Simulation summary

## BaCu₂In (R3̄m), (112̄0) slab, 6.7 Å film
r2SCAN+SOC results
density of states within about 0.2 eV of the Fermi energy: 0.775 states/eV per atom

## BaSrAg₂Zn₂ (P3̄m1)
optB88-vdW results
density of states within about 0.2 eV of the Fermi energy: 0.601 states/eV per atom

## MoSi2-type Au₂Al, (1 0 1) slab, 6.2 Å film
PBEsol results
density of states within about 0.2 eV of the Fermi energy: 0.365 states/eV per atom

## CaZnGe (P-62m), (10-10) surface, 6.0 Å film
HSE06 results
density of states within about 0.2 eV of the Fermi energy: 0.539 states/eV per atom

## Ni₂AgCu₅ (Pmm2), (1 1 0) slab, 6.2 Å film
r2SCAN+rVV10 results
density of states within about 0.2 eV of the Fermi energy: 0.556 states/eV per atom

## La4CoBi2 (I4/mmm)
PBEsol results
density of states within about 0.2 eV of the Fermi energy: 0.819 states/eV per atom
Voigt–Reuss–Hill shear modulus: 25.25 GPa
E_Hill: 65.72 GPa
stiffness matrix element C11: 91.08 GPa
stiffness matrix element C12: 33.49 GPa
stiffness matrix element C13: 36.73 GPa

## NiAg₂Al₄ (I4mm), (1 0 0) slab, 4.3 Å film
PBEsol results
density of states within about 0.2 eV of the Fermi energy: 0.477 states/eV per atom

## Ru₃Ir₂NiAl₂, (110)-oriented slab, about 8 Å thick (on the ordered crystal's own axes), with Ti for the outermost Al
PBEsol results
density of states within about 0.2 eV of the Fermi energy: 0.888 states/eV per atom

## Hf₂CuSi₄ (Cmcm), (0 0 1) slab, 9.1 Å film
BEEF-vdW results
density of states within about 0.2 eV of the Fermi energy: 0.448 states/eV per atom

## Ti₃B₄ (Immm), (1 0 0) slab, 4.5 Å film
r²SCAN results
density of states within about 0.2 eV of the Fermi energy: 0.676 states/eV per atom

## BaLa₂Zn₃ (P4/mmm), (1 1 0) slab, 5.3 Å film
optB88-vdW results
remark: doubtful
density of states within about 0.2 eV of the Fermi energy: 1.274 states/eV per atom

## La₂Au₂Al (P4/mbm), (1 0 0) slab, 11.8 Å film
PBEsol results
density of states within about 0.2 eV of the Fermi energy: 0.737 states/eV per atom

## BaYPd2Ga2 (P-3m1), (11-20) surface, 6.8 Å film
HISS results
density of states within about 0.2 eV of the Fermi energy: 0.691 states/eV per atom

## Ti₂NbMo₃ (Amm2)
PBEsol results
density of states within about 0.2 eV of the Fermi energy: 0.933 states/eV per atom
Voigt–Reuss–Hill shear modulus: 66.90 GPa
E_Hill: 180.6 GPa
Poisson's ratio (Voigt–Reuss–Hill average): 0.349
speed of sound (longitudinal, polycrystalline): 5.881 km s⁻¹
transverse sound velocity vt of the polycrystalline aggregate: 2.829 km s⁻¹

## Ti₃W₄, (0001)-oriented slab, about 13 Å thick ({111} on the underlying cubic axes)
PBEsol results
density of states within about 0.2 eV of the Fermi energy: 0.964 states/eV per atom

## MgRuRhSi (F4̄3m), (1 1 0) slab, 8.4 Å film
AM05 results
remark: doubtful
density of states within about 0.2 eV of the Fermi energy: 0.615 states/eV per atom

## Nb₂W₂Mo₃ (C2/m)
PBEsol results
density of states within about 0.2 eV of the Fermi energy: 0.498 states/eV per atom
Voigt–Reuss–Hill shear modulus: 117.1 GPa
E_Hill: 306.0 GPa
Poisson's ratio (Voigt–Reuss–Hill average): 0.306
speed of sound (longitudinal, polycrystalline): 5.794 km s⁻¹
transverse sound velocity vt of the polycrystalline aggregate: 3.062 km s⁻¹

## Hf2Mo2C3 (C2/m), (001) surface, 15.6 Å film
rev-vdW-DF2 results
density of states within about 0.2 eV of the Fermi energy: 0.507 states/eV per atom

## Sc2CoGa (Fm-3m)
PBEsol+SOC results
remark: not the ground state
density of states within about 0.2 eV of the Fermi energy: 0.622 states/eV per atom
maximum absolute local orbital moment: 0.017 Bohr magnetons

## Ba₂As (Fm3̄m), (1 1 0) slab, 10.9 Å film
r²SCAN results
density of states within about 0.2 eV of the Fermi energy: 0.689 states/eV per atom

## ZrNb2VN4 (Imm2), (100) surface, 5.9 Å film
r2SCAN+SOC results
density of states within about 0.2 eV of the Fermi energy: 0.602 states/eV per atom

## PrCoGe₃ (I4mm), (1 0 0) slab, 6.4 Å film
PBEsol results
remark: doubtful
density of states within about 0.2 eV of the Fermi energy: 1.768 states/eV per atom
spin polarisation near the Fermi level: 72.55 %

## MgScNi (P4/mmm), (1 1 0) slab, 6.7 Å film
PBEsol results
density of states within about 0.2 eV of the Fermi energy: 0.700 states/eV per atom

## Sr₂ZnAl₃ (Cm)
r²SCAN results
density of states within about 0.2 eV of the Fermi energy: 0.379 states/eV per atom

## SrIrCoSi₂ (I4̄m2), (1 0 0) slab, 6.0 Å film
optB88-vdW results
density of states within about 0.2 eV of the Fermi energy: 0.563 states/eV per atom

## Ba2TaS2Se2 (I4/mmm), (100) surface, 4.8 Å film
PBEsol results
density of states within about 0.2 eV of the Fermi energy: 0.715 states/eV per atom

## AuCuSi (F4̄3m), (1 1 0) slab, 10.1 Å film
vdW-DF3-opt1 results
remark: doubtful
density of states within about 0.2 eV of the Fermi energy: 0.403 states/eV per atom

## Zr₃RuO (Cmcm)
vdW-DF results
density of states within about 0.2 eV of the Fermi energy: 0.593 states/eV per atom

## Sr₂Cu (I4/mcm)
HSE06 results
density of states within about 0.2 eV of the Fermi energy: 0.684 states/eV per atom

## Hf2Sb (I4/mmm), (001) surface, 18.9 Å film
HSE06 results
density of states within about 0.2 eV of the Fermi energy: 0.888 states/eV per atom

## YFe₄Sn₆, (001)-oriented slab, about 9 Å thick (on the ordered crystal's own axes)
r²SCAN results
density of states within about 0.2 eV of the Fermi energy: 0.653 states/eV per atom
spin polarisation near the Fermi level: -44.12 %
maximum local spin moment: 2.541 Bohr magnetons

## Ti₂Pt₂In (P4/mbm), (1 0 0) slab, 11.0 Å film
r2SCAN+SOC results
density of states within about 0.2 eV of the Fermi energy: 0.889 states/eV per atom